First-principles data

compound, system, method, remark, result
a free-standing (001) film of 6 cation layers cut from monoclinic (P21/c) Hf0.5Zr0.5O2, "Hf and Zr in alternate planes, with 1 H2O taken up on each face per 27 Å² cell", r2SCAN+rVV10, not checked against measurements, energy relative to the bulk monoclinic (P21/c) phase and free H2O at 0 K 161.8 meV per cation; energy of the crystal that it was cut from relative to the bulk monoclinic (P21/c) phase 0.4 meV per cation
unsupported (101) nanosheet comprising 8 cationic layers of orthorhombic Pbcn-ZrO₂, "H₂O adsorbed on both surfaces at 3 per 41 Å² each, indexed to lattice parameters 5.0, 5.6 and 5.2 Å", PBEsol on r2SCAN+rVV10 geometries, not checked against measurements; the Pbcn crystal isn't quite a minimum, energy relative to the bulk monoclinic (P21/c) phase and free H2O at 0 K 88.5 meV per cation
vacuum-separated HfO₂ (100) slab containing 6 cation planes and constructed from the antipolar orthorhombic structure (space group Pbca), "H₂O adsorbed on both surfaces at 3 per 26 Å² each, indexed to lattice parameters 10.0, 5.2 and 5.0 Å", one-shot HSE06 on r2SCAN+rVV10 orbitals and geometries, not checked against measurements, energy relative to the bulk monoclinic (P21/c) phase and free H2O at 0 K -20.3 meV per cation; energy of the crystal that it was cut from relative to the bulk monoclinic (P21/c) phase 56.9 meV per cation